Calculated properties

Crystal & Symmetry & System & Functional & Result \\
\hline
PtZn7Ni & Fmm2 & - & HSE06 & density of states within about 0.2 eV of the Fermi level 0.250 states/eV per atom \\
CeIrAl₄Ga₂ & P4/mmm, tetragonal & under an applied pressure of 3 GPa & r2SCAN-L & density of states within about 0.2 eV of the Fermi level 0.831 states/eV per atom \\
CaCu₂Sn₂ & I4/mmm, tetragonal & - & r2SCAN-L & density of states within about 0.2 eV of the Fermi level 0.347 states/eV per atom; energy relative to the C2/m structure 39.75 meV/atom \\
NiTa₂Se₆ & C2/m, monoclinic & under an applied pressure of 2 GPa & HSE06 & density of states within about 0.2 eV of the Fermi level 0.137 states/eV per atom \\
Pt₂Se₃ & Cmcm, orthorhombic & - & HSE06 & density of states within about 0.2 eV of the Fermi level 0.175 states/eV per atom \\
Ir2Pt2Cu3 & C2/m & - & optPBE-vdW & density of states within about 0.2 eV of the Fermi level 0.932 states/eV per atom \\
La2V2B3 & C2/m & - & r²SCAN & density of states within about 0.2 eV of the Fermi level 0.504 states/eV per atom \\
HfMoCN & P3m1 & - & r²SCAN & density of states within about 0.2 eV of the Fermi level 0.357 states/eV per atom \\
Zr₄HfSiN₂ & P6̄m2, hexagonal & ε_biax = +2.4% in the (0001) plane & GGA-PBEsol & density of states within about 0.2 eV of the Fermi level 0.627 states/eV per atom; energy relative to the unstrained cell 16.42 meV/atom; mean in-plane stress, positive in tension 6.460 GPa \\
Nb₃VN₅ & Cm, monoclinic & - & GGA-PBEsol & density of states within about 0.2 eV of the Fermi level 0.328 states/eV per atom \\
YFe2S6 & P-31m & - & LDA & density of states within about 0.2 eV of the Fermi level 0.568 states/eV per atom; largest spin moment on one atom 0.000 μB \\
Ti₆CrSb₂ & Amm2, orthorhombic & under uniaxial strain of +2% in the [001] direction, other dimensions fixed & WC & density of states within about 0.2 eV of the Fermi level 1.107 states/eV per atom \\